Simulation summary

[r²SCAN+rVV10//rev-vdW-DF2] reaction Si2H6* + Cl* → SiH3SiH2* + HCl* on Si-terminated C54-TiSi2(111) precovered with 10.3 Cl per nm², in-plane cell area 1.36 nm² (remark: not checked against measurements; the surface itself rearranges; the layer rearranges into a lower form than its reference; an adsorbed state may be short-lived; it may split as it lands; the layer rearranges into a higher form than its reference, and a lower one may exist; the layer has a lower arrangement that the search missed; may include a further rebuilding of the surface): reaction energy (each species adsorbed separately) = 0.48 eV